Calculated properties

transition-state theory on optB88-vdW//r2SCAN+rVV10 run on amorphous Al2O3 surface with an OH density of 7.2 nm⁻², reaction C3H9OSi* + H2 → C3H10OSi + H* at a full inhibitor layer of (diethylamino)trimethylsilane (bound by SiMe3(NEt2) + H* → SiC3H9* + C4H11N; 2.7 per nm²), supercell area 1.11 nm², p_gas = 10 Pa (remark: r2SCAN+rVV10 missed its lab check on layers' densities and losses; one patch of a glass that a learned potential made; the slab has a lower form) finished: log₁₀ of the net reaction rate per surface site (s⁻¹) at 150 °C, side reactions ignored = -21.2, log₁₀ of the net reaction rate per surface site (s⁻¹) at 250 °C, side reactions ignored = -15.6, log₁₀ of the net reaction rate per surface site (s⁻¹) at 350 °C, side reactions ignored = -12.1, log₁₀ of the net reaction rate per surface site (s⁻¹) at 450 °C, side reactions ignored = -9.9
transition-state theory on HSE06-D3(BJ)//r2SCAN+rVV10 run on a-Si3N4 with 4.3 NH2/nm² and 4.3 NH/nm², reaction N-H* + MoF6 → N-MoF5* + HF at a full inhibitor layer of acetic acid (bound by AcOH + NH2* → C2H3O2* + NH3; 4.3 per nm²), less one molecule per cell,, supercell area 1.16 nm², p_gas = 10 Pa (remark: not checked against measurements; its edge-sharing tetrahedra may be unusually reactive; one patch of a glass that a learned potential made; the slab has a lower form; with estimated vibrations) finished: log₁₀ of the net reaction rate per surface site (s⁻¹) at 250 °C, side reactions ignored = -5.0, log₁₀ of the net reaction rate per surface site (s⁻¹) at 400 °C, side reactions ignored = -4.0, log₁₀ of the net reaction rate per surface site (s⁻¹) at 550 °C, side reactions ignored = -3.2
transition-state theory on rev-vdW-DF2//r2SCAN+rVV10 run on clean TiN(100) surface, reaction Ru(dmbd)(CO)3 → Ru(dmbd)(CO)2* + CO* (Ru(dmbd)(CO)3 = tricarbonyl(2,3-dimethylbutadiene)ruthenium), supercell area 1.16 nm², p_gas = 10 Pa (remark: this method missed its lab check on sticking probabilities; the product can fall back, so it assumes a further step that takes 1 s; with estimated vibrations) finished: log₁₀ of the net reaction rate per surface site (s⁻¹) at 150 °C, side reactions ignored = -5.3, log₁₀ of the net reaction rate per surface site (s⁻¹) at 250 °C, side reactions ignored = -7.4, log₁₀ of the net reaction rate per surface site (s⁻¹) at 350 °C, side reactions ignored = -8.8, log₁₀ of the net reaction rate per surface site (s⁻¹) at 450 °C, side reactions ignored = -9.8
transition-state theory on HSE06-D3(BJ)//r2SCAN+rVV10 run on amorphous Ta2O5 with 4.7 OH per nm², reaction [C4H9S]* + HfCl4 → Cl* + [C4H9S]HfCl3* at a full inhibitor layer of butanethiol (bound by BuSH + OH* → C4H9S* + H2O; 3.1 per nm²), less one molecule per cell,, 1.27 nm² cell, gas at 10 Pa (remark: not checked against measurements; an unconfirmed saddle; one patch of a glass that a learned potential made; the product can fall back, so it assumes a further step that takes 1 s; the slab has a lower form; with estimated vibrations) finished: log₁₀ of the net reaction rate per surface site (s⁻¹) at 150 °C, side reactions ignored = 0.8, log₁₀ of the net reaction rate per surface site (s⁻¹) at 250 °C, side reactions ignored = 0.7, log₁₀ of the net reaction rate per surface site (s⁻¹) at 350 °C, side reactions ignored = 0.6
transition-state theory on HSE06-D3(BJ)//r2SCAN+rVV10 run on Si(100)-2×1:H, with a single H on every dimer atom, reaction PH2(tBu) → PH2* + tBu* (opening one of the surface's Si-Si bonds; PH2(tBu) = (tert-butyl)phosphine), supercell area 1.18 nm², p_gas = 10 Pa (remark: r2SCAN+rVV10 missed its lab check on sticking probabilities; with estimated vibrations) finished: log₁₀ of the net reaction rate per surface site (s⁻¹) at 150 °C, side reactions ignored = -20.7, log₁₀ of the net reaction rate per surface site (s⁻¹) at 250 °C, side reactions ignored = -16.7, log₁₀ of the net reaction rate per surface site (s⁻¹) at 350 °C, side reactions ignored = -14.0, log₁₀ of the net reaction rate per surface site (s⁻¹) at 450 °C, side reactions ignored = -12.1
transition-state theory on r2SCAN+rVV10 run on amorphous SiO2 surface with an OH density of 4.1 nm⁻², reaction O-H* + Mo(cht)(CO)3 → O-Mo(CO)3(cht·H)* (Mo(cht)(CO)3 = tricarbonyl(cycloheptatriene)molybdenum) at a full inhibitor layer of acetic acid (bound by AcOH + OH* → C2H3O2* + H2O; 3.4 per nm²), less one molecule per cell,, supercell area 1.45 nm², p_gas = 10 Pa (remark: not checked against measurements; one patch of a glass that a learned potential made; the product can fall back, so it assumes a further step that takes 1 s; the slab has a lower form; with estimated vibrations) finished: log₁₀ of the net reaction rate per surface site (s⁻¹) at 150 °C, side reactions ignored = -10.6, log₁₀ of the net reaction rate per surface site (s⁻¹) at 250 °C, side reactions ignored = -11.3, log₁₀ of the net reaction rate per surface site (s⁻¹) at 350 °C, side reactions ignored = -11.8
transition-state theory on r2SCAN+rVV10 run on clean Ru(0001), reaction [C5HF6O2]* + HfCl4 → Cl* + [C5HF6O2]HfCl3* at a full inhibitor layer of hexafluoroacetylacetone (enol) (bound by Hhfac → C5HO2F6* + ½ H2; 2.5 per nm²), supercell area 1.57 nm², p_gas = 10 Pa (remark: not checked against measurements; from a constrained structure, not a true saddle; the product can fall back, so it assumes a further step that takes 1 s; the top may be a constrained point on the way into the layer; with estimated vibrations) finished: log₁₀ of the net reaction rate per surface site (s⁻¹) at 150 °C, side reactions ignored = -7.8, log₁₀ of the net reaction rate per surface site (s⁻¹) at 250 °C, side reactions ignored = -8.8, log₁₀ of the net reaction rate per surface site (s⁻¹) at 350 °C, side reactions ignored = -9.5
transition-state theory on optB88-vdW//r2SCAN+rVV10 run on Cu2O(100) with bridging OH at an areal density of 5.6/nm², standing in for copper's native oxide, reaction O-H* + Ru(PhEt)(Et-chd) → O-Ru(Et-chd)(PhEt·H)* (Ru(PhEt)(Et-chd) = (1-ethyl-1,4-cyclohexadiene)(ethylbenzene)ruthenium), supercell area 1.43 nm², p_gas = 10 Pa (remark: r2SCAN+rVV10 missed its lab check on sticking probabilities; a lower path may exist; crowded by its periodic images; the product can fall back, so it assumes a further step that takes 1 s; with estimated vibrations) finished: log₁₀ of the net reaction rate per surface site (s⁻¹) at 150 °C, side reactions ignored = -13.6, log₁₀ of the net reaction rate per surface site (s⁻¹) at 250 °C, side reactions ignored = -14.0, log₁₀ of the net reaction rate per surface site (s⁻¹) at 350 °C, side reactions ignored = -14.3, log₁₀ of the net reaction rate per surface site (s⁻¹) at 450 °C, side reactions ignored = -14.5
transition-state theory on optB88-vdW//r2SCAN+rVV10 run on amorphous HfO2 surface with an OH density of 6.7 nm⁻², reaction O-H* + Hf(MeCp)2Me(OMe) → O-Hf(MeCp)2(OMe)* + CH4 (Hf(MeCp)2Me(OMe) = methoxo(methyl)bis(methylcyclopentadienyl)hafnium) at a full inhibitor layer of acetic acid (bound by AcOH + OH* → C2H3O2* + H2O; 6.7 per nm²), less one molecule per cell,, supercell area 1.19 nm², p_gas = 10 Pa (remark: not checked against measurements; a lower path may exist; a spectator ligand has slipped on or left its metal; a surface atom is drawn up, over an unknown barrier; an unconfirmed saddle; one patch of a glass that a learned potential made; with estimated vibrations) finished: log₁₀ of the net reaction rate per surface site (s⁻¹) at 150 °C, side reactions ignored = -13.2, log₁₀ of the net reaction rate per surface site (s⁻¹) at 250 °C, side reactions ignored = -11.6, log₁₀ of the net reaction rate per surface site (s⁻¹) at 350 °C, side reactions ignored = -10.5
transition-state theory on rev-vdW-DF2//r2SCAN+rVV10 run on bare W(110), reaction MoCp2H2 → MoH(C5H5)2* + H* (MoCp2H2 = bis(cyclopentadienyl)dihydridomolybdenum) at a full inhibitor layer of acetylacetone (enol) (bound by Hacac → C5H7O2* + ½ H2; 2.7 per nm²), 1.48 nm² cell, gas at 10 Pa (remark: not checked against measurements; a higher saddle may lie on the way; assumes that the H is carried off; from a constrained structure, not a true saddle; other bonds change too; the inhibitors move aside, over an unknown barrier; the top may be a constrained point on the way into the layer; with estimated vibrations) finished: log₁₀ of the net reaction rate per surface site (s⁻¹) at 150 °C, side reactions ignored = -31.7, log₁₀ of the net reaction rate per surface site (s⁻¹) at 250 °C, side reactions ignored = -25.8, log₁₀ of the net reaction rate per surface site (s⁻¹) at 350 °C, side reactions ignored = -21.8
transition-state theory on optB88-vdW//r2SCAN+rVV10 run on clean Mo(110), reaction AlEt3 → AlEt2* + Et* (AlEt3 = triethylaluminium), supercell area 1.12 nm², p_gas = 10 Pa (remark: r2SCAN+rVV10 missed its lab check on sticking probabilities) finished: log₁₀ of the net reaction rate per surface site (s⁻¹) at 150 °C, side reactions ignored = 4.3, log₁₀ of the net reaction rate per surface site (s⁻¹) at 250 °C, side reactions ignored = 4.0, log₁₀ of the net reaction rate per surface site (s⁻¹) at 350 °C, side reactions ignored = 3.6, log₁₀ of the net reaction rate per surface site (s⁻¹) at 450 °C, side reactions ignored = 2.9
transition-state theory on rev-vdW-DF2//r2SCAN+rVV10 run on clean NiSi(010) (Pnma setting, b the shortest axis), reaction Ru(tmm)(CO)3 → Ru(tmm)(CO)2* + CO* (Ru(tmm)(CO)3 = tricarbonyl(trimethylenemethane)ruthenium) at a full inhibitor layer of aniline (bound by aniline → C6H6N* + H*; 2.7 per nm²), supercell area 1.13 nm², p_gas = 10 Pa (remark: not checked against measurements; from a constrained structure, not a true saddle; the product can fall back, so it assumes a further step that takes 1 s; the slab has a lower form; with estimated vibrations) finished: log₁₀ of the net reaction rate per surface site (s⁻¹) at 150 °C, side reactions ignored = -21.0, log₁₀ of the net reaction rate per surface site (s⁻¹) at 250 °C, side reactions ignored = -20.0, log₁₀ of the net reaction rate per surface site (s⁻¹) at 350 °C, side reactions ignored = -19.3
transition-state theory on rev-vdW-DF2//r2SCAN+rVV10 run on AlN(0001), with NH2 on three in four of the top Al atoms and NH3 on the rest, carrying the product of Ru(tmm)(CO)3 → Ru(tmm)(CO)2* + CO, reaction Ru(tmm)(CO)2* + H2 → RuH(CO)2(tmm·H)* (and then RuC6H8O2 leaves to the gas), supercell area 1.00 nm², p_gas = 10 Pa (remark: not checked against measurements; an upper limit; the polar slab has an unscreened field; the precursor's own reaction is doubtful; the saddle may be that of another motion) finished: log₁₀ of the net reaction rate per surface site (s⁻¹) at 150 °C, side reactions ignored = -5.1, log₁₀ of the net reaction rate per surface site (s⁻¹) at 250 °C, side reactions ignored = -3.4, log₁₀ of the net reaction rate per surface site (s⁻¹) at 350 °C, side reactions ignored = -2.2, log₁₀ of the net reaction rate per surface site (s⁻¹) at 450 °C, side reactions ignored = -1.3
transition-state theory on HSE06-D3(BJ)//r2SCAN+rVV10 run on OH-terminated a-WO3 (4.1 OH/nm²) as a model for tungsten native oxide, reaction HfCp(OMe)3 → Hf(C5H5)(OMe)2* + OMe* (HfCp(OMe)3 = (cyclopentadienyl)trimethoxohafnium), supercell area 1.46 nm², p_gas = 10 Pa (remark: r2SCAN+rVV10 missed its lab check on sticking probabilities; a lower path may exist; a structure isn't fully relaxed; one patch of a glass that a learned potential made; other bonds change too; the adsorbed molecule has a nearly broken bond; the product can fall back, so it assumes a further step that takes 1 s; with estimated vibrations) finished: log₁₀ of the net reaction rate per surface site (s⁻¹) at 150 °C, side reactions ignored = -3.1, log₁₀ of the net reaction rate per surface site (s⁻¹) at 250 °C, side reactions ignored = -6.0, log₁₀ of the net reaction rate per surface site (s⁻¹) at 350 °C, side reactions ignored = -8.1, log₁₀ of the net reaction rate per surface site (s⁻¹) at 450 °C, side reactions ignored = -9.6
transition-state theory on rev-vdW-DF2//r2SCAN+rVV10 run on bare C54-TiSi2(001), reaction [C5H4N]* + Hf(NMe2)4 → NMe2* + [C5H4N]Hf(NMe2)3* (Hf(NMe2)4 = tetrakis(dimethylamido)hafnium) at a full inhibitor layer of pyridine (bound by pyridine → C5H4N* + H*; 3.8 per nm²), 1.57 nm² cell, gas at 10 Pa (remark: not checked against measurements; from a constrained structure, not a true saddle; the final products' energy is unknown; the slab has a lower form; with estimated vibrations) finished: log₁₀ of the net reaction rate per surface site (s⁻¹) at 150 °C, side reactions ignored = -42.9, log₁₀ of the net reaction rate per surface site (s⁻¹) at 250 °C, side reactions ignored = -36.1, log₁₀ of the net reaction rate per surface site (s⁻¹) at 350 °C, side reactions ignored = -31.4
transition-state theory on r2SCAN+rVV10 run on amorphous TiO2 surface with an OH density of 4.1 nm⁻², reaction C4H9S* + H* → BuSH at a full inhibitor layer of butanethiol (bound by BuSH + OH* → C4H9S* + H2O; 2.7 per nm²), 1.46 nm² of surface per supercell (remark: this method missed its lab check on layers' densities and losses; a higher saddle may lie on the way; one patch of a glass that a learned potential made; the loss may only thin the layer; the reference surface relaxed to a lower form) finished: log₁₀ of the net reaction rate per surface site (s⁻¹) at 150 °C, side reactions ignored = 3.9, log₁₀ of the net reaction rate per surface site (s⁻¹) at 250 °C, side reactions ignored = 5.6, log₁₀ of the net reaction rate per surface site (s⁻¹) at 350 °C, side reactions ignored = 6.7, log₁₀ of the net reaction rate per surface site (s⁻¹) at 450 °C, side reactions ignored = 7.6